First-principles data

r2SCAN+rVV10 gives an inhibitor layer of butanethiol (bound by BuSH + OH* → C4H9S* + H2O) on a-SiO2 with an OH site density of 4.1 sites/nm² (1.45 nm² periodic slab, molecular surface concentration 0.7 nm⁻²) (remark: one patch of a glass that a learned potential made; the slab has a lower form; this layer may not form) a highest occupied level of the slab (relative to vacuum) of -6.72 eV and a lowest unoccupied level of the slab (relative to vacuum) of -2.07 eV.
r2SCAN+rVV10 gives the reaction GeH3(g) + H* → GeH4(g) (abstraction by a radical) at a surface Si atom on H-passivated Si(001)-2×1 (2.36 nm² supercell) (remark: its k-points omit Γ, so the gap may be too wide) a highest occupied level of the slab (before the step, relative to vacuum) of -5.38 eV, a lowest unoccupied level of the slab (before the step, relative to vacuum) of -3.40 eV and a highest occupied level of the slab (after the step, with any gaseous product gone, relative to vacuum) of -5.12 eV.